{"formula": "CH3CHO adsorbed on Ru(10-15)", "xc": "rev-vdW-DF2", "remark": "this method missed its lab check", "adsorption energy (negative if bound) [eV]": -1.77, "formation energy (against CH4(g), H2O(g) and H2(g)) [eV]": 0.78}
{"formula": "Al-terminated Al3Ta(110) surface with one Al atom at 4.0 Å depth replaced by Ga", "xc": "rev-vdW-DF2", "remark": "this method missed its lab check on pure metals", "substitution energy (Ga taken from gaseous GaH3 minus 3/2 H2, Al returned to solid Al) [eV]": -1.44}
{"formula": "Rh", "sg": "Fm-3m", "case": "1/6[11-2](111) slip", "xc": "DFT-r2SCAN", "slip vector length [Å]": 1.552}
{"formula": "aqueous cleavage of the Ga-N bond of Ga(OH)2(H2O)-NHGa(OH)2(H2O) (a cluster model of GaN) by NH2OH (by its O)", "case": "3 additional explicit H₂O, etchant at 1 mol L⁻¹, path starting with binding of the new group at the metal center", "xc": "r2SCAN-D4/SMD//B3LYP-D4", "remark": "this method missed its lab check; the change with temperature is unreliable; the metal has fewer neighbors than in many solids, so may react far more easily than its film; the metal may hold too few waters; ωB97M-V's barriers on metals are below measured ones; forms with a further bridge, which can be much lower, were left out", "log10 of the Eyring rate per bond in s⁻¹ (80 °C, 1 mol/L of etchant)": 4.3}
{"formula": "R3m InGaZnO4 with 11.1% of the Zn atoms replaced by Si (1.4×10²¹ cm⁻³)", "case": "gallium and zinc occupying different crystal layers, neutral dopant superlattice, r2SCAN cell parameters of the undoped host, SOC excluded", "xc": "TASK on r2SCAN geometries", "remark": "not checked against measurements", "band velocity relative to the undoped band's (corrected for the array's band folding, at the Fermi surface)": 0.99, "spectral weight kept by the unfolded band (at the Fermi surface) [%]": 94, "share of the band on Si (at the Fermi surface) [%]": 0.5, "share of the band on the replaced atom before doping (at the Fermi surface) [%]": 1.1}
{"formula": "rhombohedral AlLaO3", "case": "gold-for-aluminum substitution", "xc": "DFT-r2SCAN", "remark": "this charge state isn't settled", "distance from the Au atom to its nearest neighbour, O (charge +2) [Å]": 1.97, "displacement of the Au atom from the lattice site (charge +2) [Å]": 0.00, "distance from the Au atom to its nearest neighbour, O (charge +1) [Å]": 1.98, "displacement of the Au atom from the lattice site (charge +1) [Å]": 0.00, "distance from the Au atom to its nearest neighbour, O (charge 0) [Å]": 2.09, "displacement of the Au atom from the lattice site (charge 0) [Å]": 0.00}
{"formula": "chlorine-on-oxygen substitutional defect in InGaZnO4 (amorphous, 3 K/ps cooling)", "case": "fourfold O site in the pristine host with Zn at 1.98 Å and In at 2.15, 2.17 and 2.19 Å, EF = EC, ½Cl2 and ½O2 as references", "xc": "HSE06 (relaxed in HSE06)", "remark": "a learned potential made the glass; not checked against measurements; one site in one model; includes a lasting rearrangement of the glass", "formation energy (charge -1) [eV]": 3.94}
{"formula": "Al3Ti", "sg": "I4/mmm", "case": "Cu on Ti's site, D022 structure", "xc": "LAK + defect scattering theory", "remark": "not checked against measurements", "residual resistivity in the dilute limit (averaged over directions) [μΩ cm per at.%]": 43.6}
{"formula": "Si–O bond cleavage in Si(OSiH3)(OH)2-OSiH3 (a cluster model of SiO2) by HF together with H3O⁺ in aqueous solution", "case": "associative route in 1 M pre-associated etchant with 3 extra explicit solvent waters, an alternative to the lowest-lying route located", "xc": "DLPNO-CCSD(T)/CBS//B3LYP-D4 plus ωB97M-V/SMD solvation", "remark": "this method missed its lab check", "Gibbs energy barrier at 25 °C (largest rise from the reactants or any minimum reached first) [kJ/mol]": 76.3}
{"formula": "short-circuited TiN(111)/Al0.67Sc0.33N(0001)/TiN(111) capacitor with a wurtzite film and N-terminated electrodes", "case": "film thickness 8 cation planes, less abundant cation ordered in zigzag chains, rock-salt-structured TiN strained in-plane to match the film, atomically sharp interfaces, single-domain state", "xc": "HSE06 band edges on the r2SCAN+rVV10 line-up", "remark": "this method missed its lab check; the electrode is strained by up to 5.6%", "electron barrier (interface that the polarization points away from) [eV]": 2.84, "electron barrier (interface that the polarization points toward) [eV]": 2.86, "hole barrier (interface that the polarization points away from) [eV]": 1.35, "hole barrier (interface that the polarization points toward) [eV]": 1.33}
{"formula": "the Σ3 (55-1)/(117)[1-10] asymmetric tilt grain boundary in fcc Au", "xc": "RPBE", "remark": "not checked against measurements", "work of separation [J/m²]": 1.06}
{"formula": "amorphous In-Ga mixed oxide with a molar In-to-Ga ratio of 3:1", "case": "O atom (bonded to 3 In and 1 Ga at 1.86 to 2.38 Å), quenched structure 3, no defects", "xc": "HSE06 on r2SCAN geometries", "remark": "such values missed their lab check; a learned potential made the glass", "quadrupole coupling C_Q of ¹⁷O [MHz]": 2.17}
{"formula": "CoH(PF3)(ads) → Co(PF3)(ads) + H(ads) on CoSi(100) with mixed Co/Si termination", "xc": "rev-vdW-DF2", "remark": "this method missed its lab check", "activation barrier from the adsorbed reactant [eV]": 0.49}
{"formula": "amorphous Al2O3 with 7.2 OH/nm²", "case": "reaction Mo(MeCp)(CO)2(NO) → Mo(MeCp)(CO)(NO)* + CO (Mo(MeCp)(CO)2(NO) = dicarbonyl(methylcyclopentadienyl)(nitrosyl)molybdenum) at a full inhibitor layer of bis(dimethylamino)dimethylsilane (bound by SiMe2(NMe2)2 + H* → SiC4H12N* + C2H7N; 1.8 per nm²), supercell area 1.11 nm², p_gas = 10 Pa", "xc": "transition-state theory on ωB97M-V//r2SCAN+rVV10", "remark": "not checked against measurements; an unconfirmed saddle; one patch of a glass that a learned potential made; the slab has a lower form; with estimated vibrations", "log10 of the rate constant of the reaction from the adsorbed state in s⁻¹ (250 °C)": -6.4}
{"formula": "pair of bare W(110) and, as its reference, amorphous SiO2 with 4.1 OH/nm²", "case": "initial uptake of tricarbonyl(trimethylenemethane)ruthenium after the inhibitor aniline (100 Pa; a layer with a one-molecule gap in each cell wherever it stays), precursor partial pressure 10 Pa", "xc": "transition-state theory on rev-vdW-DF2//r2SCAN+rVV10 (no better than guessing on published processes)", "remark": "this method missed its lab check on sticking probabilities; first steps on ideal surfaces, not a film's selectivity; one patch of a glass that a learned potential made; the limits are for a further step that takes 1 s or no time; the reference surface relaxed to a lower form; the slab has a lower form; this approach missed its lab check on selectivity; uptake on W(110) may be too high", "lower limit of log10 of the uptake rate on W(110) over that on SiO2 (250 °C)": 7.9, "lower limit of log10 of the uptake rate on W(110) over that on SiO2 (350 °C)": 7.5, "upper limit of log10 of the uptake rate on W(110) over that on SiO2 (250 °C)": 10.3, "upper limit of log10 of the uptake rate on W(110) over that on SiO2 (350 °C)": 11.6}
{"formula": "an isolated pair of neutral Kr and Ru atoms", "case": "lowest electronic state found, head-on collision, by centre-of-mass energy", "xc": "scalar-relativistic LDA", "remark": "not checked against measurements", "distance of closest approach (at 1000 eV) [Å]": 0.646, "distance of closest approach (at 3000 eV) [Å]": 0.4633}
{"formula": "6-atom Cu cluster on β-Si3N4(0001) with 6.0 Si-H and 6.0 NH per nm²", "case": "unreacted with the surface", "xc": "DFT-PBEsol", "remark": "the same calculation in r2SCAN+rVV10 missed its lab check; rests on an intact structure that is metastable against reacting with the surface; the flat form isn't level", "energy of the heaped or upright form less the flat-lying form [eV]": -0.91}
{"formula": "reactant complex of the gas-phase ligand exchange SiH(N(CH3)2)3 + AlH3 → SiH2(N(CH3)2)2 + AlH2(N(CH3)2)", "case": "calculated as a singlet", "xc": "PW6B95-D3(BJ)//ωB97X-D3(BJ)", "remark": "not checked against measurements", "enthalpy at 298 K relative to the separated reactants [kJ/mol]": -115.3}
{"formula": "bixbyite In2O3", "case": "pair made of the hydrogen interstitial and an oxygen self-interstitial, lowest-energy configuration for each charge state", "xc": "DFT-HSE06", "remark": "not checked against measurements", "lowest principal value of the elastic dipole (positive if it expands the crystal) (charge +1, Fermi level at the valence band top) [eV]": 9.6, "middle principal value of the elastic dipole (positive if it expands the crystal) (charge +1, Fermi level at the valence band top) [eV]": 12.3, "highest principal value of the elastic dipole (positive if it expands the crystal) (charge +1, Fermi level at the valence band top) [eV]": 15.5}
{"formula": "monoclinic HfO2", "case": "phosphorus-for-oxygen substitution, at the O site with 3 Hf neighbors (average distance 2.08 Å), spin moment 0 μB in the +7 charge state and 1 μB in the +6 charge state", "xc": "HISS", "remark": "it has rearranged away from the named sites; one charge is never the lowest (negative U); an unsure charge correction; such values missed their lab check", "vertical emission energy if radiative (electron capture at charge +7) [eV]": 1.47, "vertical photoionization energy (electron release from charge +6) [eV]": 5.65}
{"formula": "rutile TiO2", "case": "chromium interstitial", "xc": "r2SCAN with HSE06 band edges", "remark": "a lower state may be missing; less sure for a partly filled d or f shell; an unsure finite-size correction; the host's gap is unsure", "transition level above valence band (+6/+4) [eV]": 0.98, "transition level below conduction band (+6/+4) [eV]": 2.40}
{"formula": "monoclinic (P21/c) HfO2 with Y on 12.5% of the cation sites and Nb on 12.5% of the cation sites", "case": "stress-free, one quasi-random Hf24Y4Nb4O64 cell", "xc": "DFT-HSE06", "mean static permittivity (at fixed strain)": 18.9, "lowest principal static permittivity (at fixed strain)": 15.5, "middle principal static permittivity (at fixed strain)": 19.4, "highest principal static permittivity (at fixed strain)": 21.7}
{"formula": "one Y atom on freestanding single-layer graphene hosting a DV(555-777) defect", "xc": "RPBE on r2SCAN+rVV10 geometries", "remark": "not checked against measurements; an electronic state is unsure", "barrier to pass through the sheet from where it lands [eV]": 6.05}
{"formula": "gaseous Mo(NCMe)2", "case": "name: bis(acetonitrile)molybdenum", "xc": "ωB97M-V without VV10//ωB97X-D3(BJ)", "remark": "not checked against measurements", "mean static electronic polarizability [Å³]": 31.7}